Calculated properties

* HfSiO4 (I41/amd), interstitial Ti, with the pure elements as reservoirs: r2SCAN with HSE06 band edges (remark: a lower state may be missing; not checked against measurements) defect formation energy at mid-gap 2.19 eV, q minimizing the formation energy E_f(q) at EF = Eg/2 above the VBM 2 e
* luzonite Ga0.75Al0.25As (P-43m, cubic), Hf substituting for Ga (Hf_Ga), ordered structure, atoms exchanged with the bulk elements: HSE (remark: a hybrid suits this metal reservoir poorly; not checked against measurements) defect formation energy at mid-gap 0.71 eV, q minimizing the formation energy E_f(q) at EF = Eg/2 above the VBM 1 e, defect formation energy ΔHD,q (q = +1, EF = EV) -0.12 eV, defect formation energy ΔHD,q (q = 0, EF = EV) 1.23 eV
* tetragonal lead titanate (P4mm, tetragonal), Ir substituting for Pb (Ir_Pb), chemical potentials referenced to the elemental phases: HSE (remark: a hybrid suits this metal reservoir poorly; not checked against measurements) defect formation energy at mid-gap 3.06 eV, q minimizing the formation energy E_f(q) at EF = Eg/2 above the VBM -1 e, defect formation energy ΔHD,q (q = +3, EF = EV) 1.32 eV, defect formation energy ΔHD,q (q = +2, EF = EV) 1.42 eV, defect formation energy ΔHD,q (q = +1, EF = EV) 2.10 eV, defect formation energy ΔHD,q (q = 0, EF = EV) 3.19 eV
* ordered In0.5Al0.5P (P-4m2, tetragonal), Na substituting for Al (Na_Al), chemical potentials referenced to the elemental phases: rev-vdW-DF2 with HSE06 band edges (remark: not checked against measurements) defect formation energy at mid-gap 2.39 eV, q minimizing the formation energy E_f(q) at EF = Eg/2 above the VBM -2 e